First-principles data

Calculations on NiCo2Fe in P4/mmm with DFT-PBEsol (remark: without LO-TO splitting) yield a maximum zone-center phonon frequency (no LO-TO splitting) of 290 cm-1.